DFT results

Within GGA-PBEsol, a (110)-oriented rocksalt scandium monosulphide surface (10.9 Å film) is found to have a density of states within about 0.2 eV of the Fermi energy of 0.467 states/eV per atom.

Within LDA, BaZrTe<sub>6</sub> (#38) (remark: doubtful) is found to have a density of states within about 0.2 eV of the Fermi energy of 0.376 states/eV per atom.

a (101)-oriented CsK surface (#123) (11.7 Å film) was studied in GGA-PBEsol, where its density of states within about 0.2 eV of the Fermi energy equals 0.934 states/eV per atom.

Within GGA-PBE, hcp lanthanum metal is found to have a density of states within about 0.2 eV of the Fermi energy of 2.037 states/eV per atom and an average electron speed at the Fermi level of 3.254 10⁵ m/s.